amorphous InGaZnO4 (cooled at 270 K/ps), O atom (neighbours Zn at 1.97 Å (which has 4 O), Zn at 1.99 Å (4 O), In at 2.16 Å (4 O), Zn at 2.24 Å (4 O); 4.4 Å from the defect) at an O vacancy holding one H (charge 0; as H on metal; the missing O was bonded to 1 In and 2 Ga; nearest metals Ga at 1.7 Å, Ga at 1.7 Å, Zn at 2.9 Å, In at 3.4 Å and Zn at 3.5 Å) by HSE06 on r2SCAN geometries (remark: a learned potential made the glass; this form is never the stable one in HSE06) → s contribution to the local spin moment in the PAW sphere 0.009 electrons, spin-up minus spin-down p occupancy of the atom's PAW sphere 0.096 electrons
the reaction Co(acac)3* → Co(CH3C(O)CHC(CH2)O)(acac)2* + H* on Co/Si-terminated CoSi(100) precovered with 14.1 Si per nm², 1.56 nm² cell, acac: acetylacetonate by harmonic transition-state theory on optB88-vdW//rev-vdW-DF2 (remark: the same calculation in rev-vdW-DF2 missed its lab check on clean surfaces' barriers; the surface itself rearranges; may be too fast, as any rise to the separated fragments isn't counted) → log10 k_f(200 °C) in s⁻¹ 3.7, log10 k_f(300 °C) in s⁻¹ 5.5, log10 k_f(400 °C) in s⁻¹ 6.8, base-10 logarithm of the reactive sticking coefficient at 300 °C -5.4
post-reactive complex for WHCl4 + AlH3 → WH2Cl3 + AlH2Cl (ligand exchange, gas phase), doublet state by ωB97M-V//ωB97X-D3(BJ) (ωB97X-V for some structures) (remark: not checked against measurements; strong spin-orbit coupling is left out) → ΔH_298 with respect to the isolated reactants -234.5 kJ mol⁻¹
HCOOH(ads) → CHOH(ads) + O(ads) on acetylacetonate-covered Ir(211) (1.6 ligands/nm²), 1.82 nm² cell, acac: acetylacetonate by optB88-vdW//rev-vdW-DF2 (remark: the same calculation in rev-vdW-DF2 missed its lab check on clean surfaces' barriers; the layer has a lower arrangement that the search missed; counts from the reactant's rearranged layer; the top may be too high, as its layer is in a higher form than the reactant's; the search may have missed a lower arrangement of the layer) → reverse activation energy relative to the separately adsorbed products 1.33 eV
an O vacancy near the interface of amorphous SiO2 on β-Ga2O3(-201), 0.4 Å into the amorphous SiO2 from interface 1, total charge 0, reaction: the O vacancy + H2 → 2 H on its cations by HISS (remark: one path at one site in one model; not checked against measurements) → E_a (forward) 0.34 eV, reverse barrier 3.33 eV, reaction energy, ΔE -3.00 eV
RuAl [Pm-3m], Si migration by the vacancy mechanism, starting from Si on Ru's site and a vacancy of Ru, whose lowest pair has Si moved to Al's site by optB86b-vdW on r2SCAN geometries (remark: not checked against measurements; the host rearranges differently round the pair and the lone vacancy) → binding energy of the solute–vacancy pair (positive values mean binding) 1.09 eV
monoclinic Ga2O3, defect pair of a H interstitial and a Ca-on-Ga substitution, charge +1, spin 1/2, on the Ga site with 6 O at a mean 2.00 Å, about C1 symmetry, nucleus: O with 3 Ga at 1.86 to 1.95 Å, 2.77 Å from the atom with the most spin by HSE06 → isotropic hyperfine parameter a for ¹⁷O -7.19 MHz, anisotropic ¹⁷O hyperfine coupling constant b (A∥ = a + 2b) -6.99 MHz, ¹⁷O quadrupolar coupling constant C_Q 6.70 MHz, EFG asymmetry parameter η 0.14, Voronoi atomic spin population ρ 0.037 electrons, atomic s spin population ρ_s (PAW sphere) 0.001 electrons
amorphous GaZnO_x (Ga/Zn = 5/1), O atom (bonded to 2 Ga and 1 Zn; 2.89 Å from the defect) at an O vacancy with one H 2.8 Å away (charge -1; as H on metal; the missing O was bonded to 3 Ga; the metals nearest to the vacant site are Ga at 1.5 Å, Ga at 1.6 Å, Ga at 2.3 Å, Ga at 2.9 Å and Ga at 3.1 Å) by r2SCAN (remark: such values missed their lab check; a learned potential made the glass; metals trap two of the electrons) → C_Q (e²qQ/h) of ¹⁷O 4.67 MHz, EFG asymmetry parameter η 0.61
C [No. 227], defect pair of N at a substitutional site and Ge at a substitutional site, charge 0, spin 1/2, about Cs symmetry, nucleus: C with 4 C at 1.49 to 1.55 Å, 1.49 Å from the atom with the most spin, mean of 2 alike by r2SCAN on HSE06 geometries (remark: in a test radical the isotropic part was over 25% off the all-electron value) → isotropic ¹³C hyperfine coupling constant -27.1 MHz, axial component b of the carbon-13 hyperfine tensor (A∥ = a + 2b) 0.97 MHz
bulk CuCl [F-43m], etch reaction CuCl(s) + CO(g) → CuCl(CO)(g) by rev-vdW-DF2//r2SCAN+rVV10 (remark: only r2SCAN+rVV10 has a lab check's verdict) → overall reaction energy per atom removed 0.08 eV
alpha-cristobalite SiO2 (101) surface carrying 4.9 × 10¹⁴ single silanols/cm², band of the antisymmetric deformation of CH3 bonded to C (4 modes per cell) at the reacting site after the step O-SiMe3* + AlMe2(OiPr) → O-AlMe(OiPr)* + SiMe4 (earlier: SiMe3(NMe2) binds at O-H and loses NMe2 as HNMe2), 1.6 nm² surface cell by r2SCAN+rVV10 (remark: not checked against measurements; the product may have lower forms) → IR intensity per cell with the field normal to the surface 2.3 km/mol
monoclinic HfO2 [No. 14], defect pair of a Cu interstitial and a N-on-O substitution, charge -1, spin 1/2, on the O site with 4 Hf at a mean 2.20 Å, about C1 symmetry, nucleus: O with 4 Hf at 2.06 to 2.34 Å and 1 Cu at 2.24 Å, 2.24 Å from the atom with the most spin by HSE06 (remark: this charge is never the stable one) → site-projected net spin of p character (PAW sphere) 0.041 electrons